{"formula": "C₃H₇O₈Yb", "sg": "P1̄", "xc": "HSE06", "computed lowest direct bandgap [eV]": 4.80}
{"formula": "CuZnBr4", "sg": "I-4", "xc": "HSE06", "computed lowest direct bandgap [eV]": 2.00}
{"formula": "Rb₃GdP₂O₈", "sg": "P3̄m1", "xc": "r²SCAN", "computed lowest direct bandgap [eV]": 4.64}
{"formula": "LiAcC₂N₄", "sg": "P2₁/m", "xc": "HSE06", "computed lowest direct bandgap [eV]": 4.55, "computed band gap with SOC [eV]": 4.47, "computed SOC-corrected minimum direct gap [eV]": 4.56}
{"formula": "FrRa2Nb3O10", "sg": "P4/mmm", "xc": "HSE06", "computed lowest direct bandgap [eV]": 3.20, "computed band gap with SOC [eV]": 2.74, "computed SOC-corrected minimum direct gap [eV]": 2.98}
{"formula": "GaBa₂GeN", "sg": "P2₁/m", "xc": "HSE06", "computed lowest direct bandgap [eV]": 0.80, "computed band gap with SOC [eV]": 0.38}
{"formula": "SrPbBr4", "sg": "P2/m", "xc": "HSE06", "computed lowest direct bandgap [eV]": 4.29, "computed band gap with SOC [eV]": 3.51, "computed SOC-corrected minimum direct gap [eV]": 3.67}
{"formula": "C₁₄H₂₈N₂O₈", "sg": "P1̄", "xc": "HSE06", "computed lowest direct bandgap [eV]": 6.59, "computed band gap with SOC [eV]": 6.54}
{"formula": "sodium titanium sulfide Na₄TiS₄", "sg": "P4̄2₁c", "xc": "HSE06", "computed lowest direct bandgap [eV]": 3.40, "computed band gap with SOC [eV]": 3.38}
{"formula": "Gd₄N₂Se₃", "sg": "C2/m", "xc": "r²SCAN", "computed lowest direct bandgap [eV]": 1.71}
{"formula": "lanthanum cobalt gallium oxide La₃CoGa₂O₉", "sg": "P3̄m1", "xc": "HSE06", "computed lowest direct bandgap [eV]": 4.11, "computed band gap with SOC [eV]": 4.10}
{"formula": "lanthanum vanadium sulfide LaVS₃", "sg": "Pnma", "xc": "HSE06", "computed lowest direct bandgap [eV]": 1.02}
{"formula": "Na2TcH9", "sg": "P-62m", "xc": "HSE06", "computed lowest direct bandgap [eV]": 5.61, "computed band gap with SOC [eV]": 5.61}
{"formula": "cesium lead neptunium sulfide Cs₂PbNp₃S₈", "sg": "R3m", "xc": "HSE06", "computed lowest direct bandgap [eV]": 2.32}
{"formula": "TlSbO₃", "sg": "P3̄1c", "xc": "HSE06", "computed lowest direct bandgap [eV]": 3.28, "computed band gap with SOC [eV]": 3.17, "computed SOC-corrected minimum direct gap [eV]": 3.22}
{"formula": "potassium erbium thulium oxide K₃Er₂TmO₆", "sg": "C2/m", "xc": "r²SCAN", "remark": "4f levels left out", "computed lowest direct bandgap [eV]": 4.74}
{"formula": "NaMnPdO4", "sg": "Imma", "xc": "r²SCAN+U", "computed lowest direct bandgap [eV]": 1.14}
{"formula": "Cs2SrZn2Se4", "sg": "C2/m", "xc": "HSE06", "computed lowest direct bandgap [eV]": 2.86, "computed band gap with SOC [eV]": 2.79}
{"formula": "sodium thallium cerium chloride NaTlCeCl₆", "sg": "P3̄1c", "xc": "HSE06", "computed lowest direct bandgap [eV]": 2.06, "computed band gap with SOC [eV]": 1.91, "computed SOC-corrected minimum direct gap [eV]": 1.93}
{"formula": "radium cobalt hydride Ra₃Co₂H₁₂", "sg": "P3̄m1", "xc": "r²SCAN", "computed lowest direct bandgap [eV]": 2.45, "computed band gap with SOC [eV]": 2.39}
{"formula": "protactinium vanadium oxide PaVO₄", "sg": "Cmmm", "xc": "r²SCAN", "computed lowest direct bandgap [eV]": 0.29, "computed band gap with SOC [eV]": 0.29}
{"formula": "K2TcI2Cl4", "sg": "C2/m", "xc": "HSE06", "computed lowest direct bandgap [eV]": 2.61}
{"formula": "strontium cobalt germanide SrCoGe", "sg": "Pnma", "xc": "r²SCAN", "computed lowest direct bandgap [eV]": 0.25}
{"formula": "barium gold fluoride BaAuF₄", "sg": "I4/mcm", "xc": "HSE06", "computed lowest direct bandgap [eV]": 3.07, "computed band gap with SOC [eV]": 2.86}
{"formula": "CuBa₂TeS₅", "sg": "Cmc2₁", "xc": "HSE06", "computed lowest direct bandgap [eV]": 1.16, "computed band gap with SOC [eV]": 1.08}
{"formula": "Bi2CuAlS5", "sg": "Cmc21", "xc": "r²SCAN", "computed lowest direct bandgap [eV]": 1.02, "computed band gap with SOC [eV]": 0.49}
{"formula": "cesium potassium cobalt hydride CsK₂CoH₆", "sg": "R3̄", "xc": "HSE06", "computed lowest direct bandgap [eV]": 4.27, "computed band gap with SOC [eV]": 4.22}
{"formula": "spinel Zr₃N₄", "xc": "HSE06", "computed lowest direct bandgap [eV]": 1.78, "computed band gap with SOC [eV]": 1.59, "lab value": "Zr3N4 (cubic Th3P4 type, I-43d): band gap 1.6 eV (direct; spectroscopy combined with theory, soft X-ray spectroscopy); Zr3N4 (phase not stated): band gap 2.2 eV (approximate value)"}
{"formula": "cesium bismuth scandium sulfide Cs₃Bi₂ScS₆", "sg": "C2/m", "xc": "HSE06", "computed lowest direct bandgap [eV]": 2.50, "computed band gap with SOC [eV]": 1.95, "computed SOC-corrected minimum direct gap [eV]": 1.97}
{"formula": "C₈H₁₄ClN₃O₄S", "sg": "P2₁", "xc": "HSE06", "computed lowest direct bandgap [eV]": 4.16, "computed band gap with SOC [eV]": 4.16}
{"formula": "strontium copper tin selenide SrCu₂SnSe₄", "sg": "I222", "xc": "HSE06", "computed lowest direct bandgap [eV]": 1.08, "computed band gap with SOC [eV]": 1.09, "computed SOC-corrected minimum direct gap [eV]": 1.09}
{"formula": "lithium silver cerium chloride LiAgCeCl₆", "sg": "P3̄1c", "xc": "HSE06", "computed lowest direct bandgap [eV]": 2.20, "computed band gap with SOC [eV]": 2.04, "computed SOC-corrected minimum direct gap [eV]": 2.04}